Task: estimate the CCSD(T)//ωB97X-D3(BJ) result for e + MoH(CO) → H + Mo(CO)+ + 2e (dissociative ionization, gas phase) (remark: not checked against measurements).
Answer: thermodynamic threshold energy at 0 K 9.14 eV

Q: What does DFT-r2SCAN give for an O vacancy in amorphous In-Zn oxide (In:Zn = 1:1) (remark: a learned potential made the glass; not checked against measurements; the RPA puts such levels lower in energy; leaves out sites that trap nothing; some of its traps are shallow in r2SCAN, and may ionise in a larger cell)?
A: The std. dev. of the charge-state transition level ε(+2/0) over sites is 0.33 eV, the standard deviation among sites of the charge-state transition level (+2/0), after any energetically downhill hop in either charge state is 0.28 eV and the σ[ε(+2/0)] over sites, both charges kept on one site is 0.26 eV.

Q: What does transition-state theory on rev-vdW-DF2//r²SCAN+rVV10 give for bis(ethylcyclopentadienyl)ruthenium adsorbed on a full inhibitor layer of hexamethyldisilazane (bound by SiMe3(NHSiMe3) + H* → SiC3H9* + SiC3H11N; 0.7 per nm²) on SiOCH, modeled as methylated amorphous SiO2 with 2.8 Si-CH3 and 1.4 OH per nm² (1.45 nm² slab cell, gas phase at 10 Pa) (remark: not checked against measurements; one patch of a glass that a learned potential made; the slab may have a lower form; with estimated vibrations)?
A: The lg θ_eq for molecular adsorption at 250 °C, with no reactions considered is -9.0.

Q: What does r²SCAN+rVV10 give for the reaction Si-CH3 + H2O → Si-OH + CH4 of one molecule with one Si-CH3 bond in hydrogenated amorphous silicon carbonitride (SiCN:H) with 39% H (modelled as Si36N22C28H54) (at one 1.85 Å bond picked for a low product, with the attacked Si bonded to 2 N and 2 C, and the leaving C to 3 H and 1 Si at angles of 108°, 110° and 114° to the bond) (remark: this method missed its lab check on reaction energies; the glass is a bond-switching model)?
A: The ΔG_rxn (25 °C, gas-phase byproduct, each gas at 1 bar) is -1.73 eV, the ΔG_rxn (400 °C, gas-phase byproduct, each gas at 1 bar) is -1.70 eV and the ΔG_rxn (900 °C, gas-phase byproduct, each gas at 1 bar) is -1.63 eV.